DFT results

| formula | symmetry | theory | result |
|---|---|---|---|
| Y2ZrZn6 | P6/mmm, no. 191 | r2SCAN | R at λ = 450 nm 38 %; R at λ = 550 nm 48 %; R at λ = 633 nm 56 %; R at λ = 650 nm 57 % |
| Ac4O2Se3F2 | P-3m1, no. 164 | r2SCAN | electron density-of-states effective mass 0.61 mₑ; effective DOS Nc (T = 300 K) 1.2e+19 cm^-3; energy separation to the next conduction band 0.58 eV; valence-band hole effective mass 1.7 mₑ; mdh* 2.6 mₑ; valence-band effective DOS at 300 K 1.1e+20 cm^-3 |